First-principles data

crystal	symmetry	system	method	remark	surface energy [J/m2]	expt.
O₂Sn(100) slab	No. 87	10.7 Å slab	GGA-PBEsol	-	0.87	-
CdHgTe₃Zn(100) slab	No. 44	4.5 Å slab	LDA	doubtful: it includes the strain energy of another functional's geometry	0.28	-
bcc Au(111) slab	-	16.2 Å slab	PBE+D3(BJ)	doubtful: it includes the strain energy of another functional's geometry	1.54	Au (Fm-3m): mean surface energy = 1.39 J/m² (polycrystal)
CdPbSTe(11-20) slab	No. 160	6.4 Å slab	RPBE	doubtful: it includes the strain energy of another functional's geometry	0.03	-
Cs₂O(11-20) slab	No. 166	12.8 Å slab	r²SCAN	doubtful: it includes the strain energy of another functional's geometry	0.20	-
ZrO2	Pca21	(100) surface, 5.3 Å film	PET-OMat-S (machine-learned potential)	-	1.03	ZrO2 (amorphous): mean surface energy = 0.5 J/m² (surface in air, drop solution calorimetry)
GePbSSe(100) slab	No. 31	8.0 Å slab	revPBE	doubtful: it includes the strain energy of another functional's geometry	0.08	-
TiSiC2	R3m	(11-20) surface, 4.8 Å film	SevenNet-l3i5 (machine-learned potential)	-	1.81	-
LaAuSb2	P4/nmm	(100) surface, 8.8 Å film	LDA	-	0.95	-
Co₅Ir(010) slab	No. 65	5.3 Å slab	GGA-PBEsol	-	3.10	-
Ag(001) slab	-	8.1 Å slab	EAM (force field)	-	0.70	Ag (Fm-3m): mean surface energy = 1.13 J/m² (solid-vapor)
C40 Si₂Ta(0001) slab	No. 181	6.6 Å slab	GGA-PBE	-	2.33	-